With HSE06 with spin–orbit coupling, we obtain for hole carriers in LaNb7O19 (P321, no. 150) a S at carrier concentration 1e+18 cm⁻³ and T = 300 K of 575 uV/K, a S at carrier concentration 1e+19 cm⁻³ and T = 300 K of 379 uV/K, a S at carrier concentration 1e+20 cm⁻³ and T = 300 K of 199 uV/K and a S at carrier concentration 1e+21 cm⁻³ and T = 300 K of 16 uV/K.
With DFT (r2SCAN), we obtain for Cd3Al2Si3O12 garnet (at 300 K) a 50% thermal conductivity accumulation frequency at 100 nm grain size of 64 1/cm and a 90% thermal conductivity accumulation frequency at 100 nm grain size of 348 1/cm.
Calculations on Zr5Co4Pt (P4/mmm, no. 123) with DFT (r2SCAN) yield a principal component of the electric field gradient at the platinum site of -15.0 ×10²¹ V/m² and an asymmetry parameter η of the Pt EFG tensor of 0.00.
Calculations on SrRhAtO6 (P312) with r2SCAN shifted to the HSE06 gap yield a real refractive index (589 nm) of 1.86.
With DFT (r2SCAN), we obtain for BaRuSbO6 (P312, no. 149) a one-dimensional r.m.s. amplitude of vibration of barium atoms at 298 K of 0.096 angstrom, a one-dimensional r.m.s. amplitude of vibration of ruthenium atoms at 298 K of 0.071 angstrom, a one-dimensional r.m.s. amplitude of vibration of antimony atoms at 298 K of 0.071 angstrom and a one-dimensional r.m.s. amplitude of vibration of oxygen atoms at 298 K of 0.094 angstrom.
With r2SCAN+rVV10, we obtain for recoil-free γ-ray resonance absorption by gold-197 in CsKAu4P2 (I-4m2, no. 119) a quadrupole splitting (QS) at the Au site of -6.39 mm/s, a principal component of the electric field gradient at the gold site of -57.6 ×10²¹ V/m² and an asymmetry parameter η of the Au EFG tensor of 0.53.
Calculations on ScMnCoGe2 (I-4m2, no. 119) with r2SCAN with spin–orbit coupling yield a magneto-crystalline anisotropy energy density K_MCA of -0.68 MJ/m³ and a magnetocrystalline anisotropy (MCA) of -0.16 meV per magnetic atom.
Calculations on electron transport in SbAsTeSe2 (R3m, no. 160) with HSE06 with spin–orbit coupling yield a highest power factor normalised by the relaxation time at 300 K of 6.0 ×10¹⁰ W/(m K² s), a highest power factor normalised by the relaxation time at 600 K of 34 ×10¹⁰ W/(m K² s) and a highest power factor normalised by the relaxation time at 900 K of 77 ×10¹⁰ W/(m K² s).
Calculations on Ni(VO)2(PO4)2·4H2O (I4/m, no. 87) (at 300 K) with r2SCAN+U yield a κph ∥ a of 6.4 W/(m·K) and a lattice contribution to the b-axis thermal conductivity of 6.4 W/(m·K).
Calculations on O1-cobalt dioxide with DFT (r2SCAN) yield a Curie-Weiss temperature θCW of -103 K.
Calculations on La2TiPd3As4 (P-4m2) with r2SCAN with spin–orbit coupling yield a magneto-crystalline anisotropy energy density K_MCA of -0.093 MJ/m³ and a magnetocrystalline anisotropy (MCA) of -0.12 meV per magnetic atom.
With DFT (r2SCAN), we obtain for Nb4Co4Si7 (I4/mmm) a lowest plasmon frequency of 21.00 eV and a width of the hyperbolic frequency range of 0.00 eV.
Calculations on EuB2H6 (C2/m, no. 12) with r2SCAN+U yield a TC of 4.2 K, a MFA critical temperature Tc of 5.5 K, a Curie-Weiss temperature θCW of 5.5 K, a spin wave (SW) bandwidth WSW of 0.68 meV, a Dsw of 1.4 meV Å² and an exchange stiffness parameter of 0.05 pJ/m.
With r2SCAN+rVV10 with HSE06 band edges, we obtain for a Sr(0001) [P63/mmc]/MgO(100) [Fm-3m] stack (remark: this method failed a lab check: a barrier's change between two metals on one substrate) an Ec − EF at the interface of 2.27 eV.
With DFT (r2SCAN), we obtain for AgAu2Bi2 (P4/mbm, no. 127) a principal component of the electric field gradient at the gold site of -4.03 ×10²¹ V/m², an asymmetry parameter η of the Au EFG tensor of 0.36, an Au quadrupolar coupling constant CQ (absolute value) of 53.3 MHz and a highest nuclear quadrupole resonance frequency of gold of 27.2 MHz.
Calculations on electron transport in 19H-silicon carbide with r2SCAN with spin–orbit coupling yield a maximum S²σ/τ at 900 K for abs(S) ≥ 100 μV/K of 33 ×10¹⁰ W/(m K² s).